According to HSE06, V_O–N complex near the a-Al2O3/a-InGaZnO4 interface (1.5 Å into the amorphous InGaZnO4 from interface 1) (remark: one site in one model; a metastable level; the glass itself may hold the carrier; the defect moves or rebonds away from this site; a nearby site is lower; a lower state of another sort isn't counted; includes a wider rearrangement of the stack; this method missed its lab check) has a transition level above valence band of amorphous InGaZnO4 (+4/+3) of 2.26 eV.